Computed values

CoV4Zr9 (P63/mmc, #194) | PBE | lattice constant a 8.847 angstrom | lattice parameter c 8.045 angstrom
GeO6SiSn (P1, #1), (010) biaxial strain, ε = +2.4% | PBEsol | lattice constant a 5.011 angstrom | unit-cell edge length b 5.117 angstrom | lattice parameter c 5.910 angstrom | ρ_calc 3.947 g/cc | average nearest-neighbor distance 1.708 angstrom | minimum first-shell distance around Sn 1.945 angstrom
CsRbCl8 (Pc), -1.5% biaxial strain in the (100) plane | PBE (remark: doubtful) | lattice constant a 9.577 angstrom | lattice parameter c 10.18 angstrom | longest Cs–neighbour distance in the first coordination sphere 4.334 angstrom | strain perpendicular to the (100) plane 2.277 %
BiNbO4 (bismuth niobate) (I-4m2, #119) | PBE | lattice constant a 3.991 angstrom | lattice parameter c 12.12 angstrom | ρ_calc 6.294 g/cc | average nearest-neighbor distance 2.052 angstrom | minimum first-shell distance around O 2.014 angstrom | longest O–neighbour distance in the first coordination sphere 2.239 angstrom [expt.: BiNbO4 (phase not stated): density = 7.297 g/cm³ (from XRD lattice parameters)]
Br6EuK3Rb (R-3c, #167) | PBE+U | lattice constant a 13.31 angstrom | lattice parameter c 16.59 angstrom
4H-zinc sulfide (P63mc, #186), (0001) biaxial strain, ε = +1.6% | PBEsol | lattice constant a 3.847 angstrom | lattice parameter c 12.27 angstrom | ρ_calc 4.115 g/cc | average nearest-neighbor distance 2.328 angstrom | minimum first-shell distance around S 2.325 angstrom | longest S–neighbour distance in the first coordination sphere 2.342 angstrom [expt.: unstrained ZnS (4H, P63mc): a = 3.82, c = 12.48 Å; unstrained ZnS (phase not stated): density = 3.98 g/cm³ (298 K)]
KLaRu2O6 (Amm2), +3% biaxial strain in the (001) plane | PBEsol | lattice constant a 7.576 angstrom | unit-cell edge length b 3.313 angstrom | lattice parameter c 9.842 angstrom | ρ_calc 6.402 g/cc | average nearest-neighbor distance 2.100 angstrom | minimum first-shell distance around O 1.883 angstrom
HfTa3Cr2C6 (C2), no spin | PBEsol | lattice constant a 5.374 angstrom | unit-cell edge length b 9.169 angstrom | lattice parameter c 5.370 angstrom | ρ_calc 11.96 g/cc | average nearest-neighbor distance 2.093 angstrom
TaNb7N8 (Fmm2) | PBEsol | lattice constant a 5.866 angstrom | unit-cell edge length b 11.43 angstrom | lattice parameter c 10.16 angstrom | ρ_calc 9.198 g/cc | average nearest-neighbor distance 2.210 angstrom | minimum first-shell distance around Nb 2.212 angstrom
Al2B3N3P2 (Cm), at 20 GPa | r²SCAN | lattice constant a 9.464 angstrom | unit-cell edge length b 2.969 angstrom | lattice parameter c 7.355 angstrom | ρ_calc 3.413 g/cc | average nearest-neighbor distance 1.671 angstrom | minimum first-shell distance around Al 1.829 angstrom
MgO (magnesium oxide), (111) biaxial strain, ε = +1.6% | PBE | lattice constant a 4.285 angstrom | ρ_calc 3.404 g/cc | average nearest-neighbor distance 2.142 angstrom | minimum first-shell distance around Mg 2.142 angstrom | longest Mg–neighbour distance in the first coordination sphere 2.142 angstrom | strain perpendicular to the (111) plane -0.531 % [expt.: unstrained MgO (magnesia, Fm-3m): density = 3.58 g/cm³; unstrained MgO (periclase, Fm-3m): a = 4.212 Å]
ordered InSe0.75S0.25 (P3m1, #156) | PBE+D3(BJ) | lattice constant a 3.997 angstrom | lattice parameter c 16.48 angstrom | ρ_calc 5.303 g/cc | average nearest-neighbor distance 2.630 angstrom
AlGaInSb3 (P3m1, #156), under uniaxial strain of +0.75% in the [1-100] direction | PBEsol | lattice constant a 4.448 angstrom | lattice parameter c 10.86 angstrom | ρ_calc 5.177 g/cc | average nearest-neighbor distance 2.682 angstrom | minimum first-shell distance around Sb 2.658 angstrom | longest Sb–neighbour distance in the first coordination sphere 2.811 angstrom
Ge5Si7 (P3m1, #156) | PBE | lattice constant a 3.930 angstrom | lattice parameter c 19.48 angstrom | ρ_calc 3.568 g/cc | average nearest-neighbor distance 2.401 angstrom
CoPd (C2/m, #12), (100) biaxial strain, ε = +0.5% | PBE | lattice constant a 8.909 angstrom | unit-cell edge length b 2.695 angstrom | lattice parameter c 4.594 angstrom | ρ_calc 10.23 g/cc | average nearest-neighbor distance 2.545 angstrom | minimum first-shell distance around Co 2.467 angstrom
AlInO3 (R3c, #161), (0001) biaxial strain, ε = +2% | PBEsol | lattice constant a 5.253 angstrom | lattice parameter c 13.15 angstrom | ρ_calc 6.018 g/cc | average nearest-neighbor distance 1.957 angstrom | minimum first-shell distance around In 2.128 angstrom | longest In–neighbour distance in the first coordination sphere 2.303 angstrom
CN2NbTa2 (Pm, #6), under uniaxial strain of +1.5% in the [010] direction | r²SCAN | lattice constant a 5.195 angstrom | unit-cell edge length b 2.971 angstrom | lattice parameter c 5.273 angstrom | ρ_calc 11.59 g/cc | average nearest-neighbor distance 2.093 angstrom | minimum first-shell distance around N 2.030 angstrom
ordered Mg0.75Zn0.25O (P3m1, #156), (11-20) biaxial strain, ε = -3% | PBEsol | lattice constant a 3.240 angstrom | lattice parameter c 9.878 angstrom | ρ_calc 3.625 g/cc | average nearest-neighbor distance 1.961 angstrom | minimum first-shell distance around O 1.953 angstrom | longest O–neighbour distance in the first coordination sphere 1.993 angstrom
WTi2ReS8 (P-6m2), +0.8% biaxial strain in the (0001) plane | PBE+D3(BJ) | lattice constant a 3.259 angstrom | lattice parameter c 23.35 angstrom | ρ_calc 5.585 g/cc | average nearest-neighbor distance 2.413 angstrom | minimum first-shell distance around Ti 2.407 angstrom | longest Ti–neighbour distance in the first coordination sphere 2.425 angstrom
MnO8P2W (P21/m, #11) | PBE+U | lattice constant a 5.036 angstrom | unit-cell edge length b 6.035 angstrom | lattice parameter c 10.23 angstrom | conventional-cell β 92.70 °
ISbW (P-6m2, #187), under an applied pressure of 3 GPa | rev-vdW-DF2 | lattice constant a 3.339 angstrom | lattice parameter c 14.29 angstrom | ρ_calc 10.41 g/cc | average nearest-neighbor distance 2.790 angstrom | minimum first-shell distance around W 2.776 angstrom | longest W–neighbour distance in the first coordination sphere 2.804 angstrom
Al2Cu (P4/mmm) | PBEsol | lattice constant a 4.086 angstrom | lattice parameter c 2.849 angstrom | ρ_calc 4.101 g/cc | average nearest-neighbor distance 2.491 angstrom [expt.: Al2Cu (θ, I4/mcm): density = 4.27 g/cm³]
ferroelectric orthorhombic hafnium oxide, (001) biaxial strain, ε = -1.2% | PBE | lattice constant a 5.224 angstrom | unit-cell edge length b 5.009 angstrom | lattice parameter c 5.136 angstrom | ρ_calc 10.40 g/cc | average nearest-neighbor distance 2.067 angstrom | minimum first-shell distance around Hf 2.037 angstrom [expt.: unstrained HfO2 (phase not stated): density = 10.2 g/cm³]
ClNPbZn (P3m1, #156), (0001) biaxial strain, ε = -1.5% | rev-vdW-DF2 | lattice constant a 3.533 angstrom | lattice parameter c 8.219 angstrom | ρ_calc 6.020 g/cc | average nearest-neighbor distance 2.118 angstrom | minimum first-shell distance around Cl 2.436 angstrom | longest Cl–neighbour distance in the first coordination sphere 2.436 angstrom
SrTiO3 (strontium titanate) (Imma, #74) | PBE | lattice constant a 5.570 angstrom | unit-cell edge length b 7.869 angstrom | lattice parameter c 5.580 angstrom | ρ_calc 4.984 g/cc | average nearest-neighbor distance 2.106 angstrom | minimum first-shell distance around Ti 1.974 angstrom [expt.: SrTiO3 (Pm-3m): density = 5.123 g/cm³ (298 K)]
Bi5SbTe6 (P3m1), +1.5% biaxial strain in the (0001) plane | PBE+D3(BJ) | lattice constant a 4.467 angstrom | lattice parameter c 23.36 angstrom | ρ_calc 7.948 g/cc | average nearest-neighbor distance 3.099 angstrom | minimum first-shell distance around Bi 3.073 angstrom | longest Bi–neighbour distance in the first coordination sphere 3.262 angstrom
AlBN2 (P-6m2, #187) | PBE+D3(BJ) | lattice constant a 2.876 angstrom | ρ_calc 2.255 g/cc | average nearest-neighbor distance 1.660 angstrom
COPbSn (P3m1, #156) | rev-vdW-DF2 | lattice constant a 3.665 angstrom | lattice parameter c 6.608 angstrom | ρ_calc 7.647 g/cc | average nearest-neighbor distance 2.221 angstrom
ordered Hf0.75Zr0.25Se0.75S0.25Te (Cm, #8), under uniaxial strain of +1.6% in the [010] direction | PBE+D3(BJ) | lattice constant a 26.30 angstrom | unit-cell edge length b 3.838 angstrom | lattice parameter c 6.532 angstrom | ρ_calc 7.309 g/cc | average nearest-neighbor distance 2.702 angstrom | minimum first-shell distance around S 2.515 angstrom
ordered Hf0.5Zr1.5NbN3 (P3m1, #156), (0001) biaxial strain, ε = -1% | PBEsol | lattice constant a 3.147 angstrom | lattice parameter c 15.61 angstrom | ρ_calc 8.956 g/cc | average nearest-neighbor distance 2.225 angstrom | minimum first-shell distance around Hf 2.222 angstrom | longest Hf–neighbour distance in the first coordination sphere 2.224 angstrom
GeSi2 (C2/m), +2.4% uniaxial strain along [100] | PBEsol | lattice constant a 13.23 angstrom | unit-cell edge length b 3.897 angstrom | lattice parameter c 5.501 angstrom | ρ_calc 3.346 g/cc | average nearest-neighbor distance 2.378 angstrom | minimum first-shell distance around Si 2.360 angstrom
BeLa2Sb2Te (P-6m2), at 6 GPa | r²SCAN | lattice constant a 4.492 angstrom | lattice parameter c 11.73 angstrom | ρ_calc 5.332 g/cc | average nearest-neighbor distance 2.666 angstrom | minimum first-shell distance around Te 3.321 angstrom | longest Te–neighbour distance in the first coordination sphere 3.321 angstrom